Calculated properties

According to RPBE on rescaled r²SCAN geometries, bromine trapped by the vanadium vacancy in VSi₂ (space group P6₂22, #180) (Br coordination: 4 V + 8 Si, one Si atom shifted from Si site to V site) (remark: not checked against measurements; the lowest interstitial has a host atom off its site, which may take a high barrier to reach; in the undisturbed crystal it would dissolve less, bind to vacancies much more strongly and perhaps move faster) has a binding energy E_b between the vacancy and the Br interstitial (zero-point vibrations omitted, positive if binding is favourable) of 3.80 eV and a trapping energy of interstitial bromine at the vacancy (positive if trapping is favourable, including r2SCAN zero-point energy) of 3.80 eV.
At the r²SCAN level, a Zn atom (bonded to 4 O; 3.86 Å from the defect) at an O vacancy (charge +2; the missing O was bonded to 4 Zn; nearest metals Zn at 1.9 Å, Zn at 2.0 Å, Zn at 2.1 Å, Zn at 2.9 Å and Zn at 3.3 Å) in amorphous In-Zn-O with In:Zn = 1:5 (remark: such values missed their lab check; a learned potential made the glass) shows a ⁶⁷Zn NMR quadrupolar coupling parameter C_Q of 24.1 MHz and a quadrupolar asymmetry of 0.19.
At the PBEsol ΔSCF on r²SCAN geometries level, substitutional Mg on the Si site paired with antisite Si on the N sublattice in β-Si₃N₄ (charge +1, on the N site with 3 Si at 1.73 Å, atom: Mg with 4 N at 2.05 to 2.52 Å and 2 Si at 2.50 to 2.51 Å, part of the defect) (remark: such values missed their lab check, which had only other elements; the frozen core may make Mg's shifts 10 to 20% too large) shows a Mg 2p core-level binding energy shift relative to substitutional Mg on the Si site in charge state -2 of 3.55 eV.
At the rev-vdW-DF2 level, an ordered monolayer of the sulfonic acid C4H10O3S (R-SO3H → RSO3* + ½ H2, R = butyl) on clean gold (111) surface (areal density 3.92 nm⁻², 2-molecule supercell) (remark: not checked against measurements; without the herringbone reconstruction) shows a reaction energy per molecule relative to the uncoated surface and gas-phase molecules (negative = favorable) of -0.37 eV, an area-normalised energy of reaction between the uncoated substrate and the vapour (negative when exothermic) of -1.5 eV/nm² and a WF of the uncoated surface of 5.49 eV.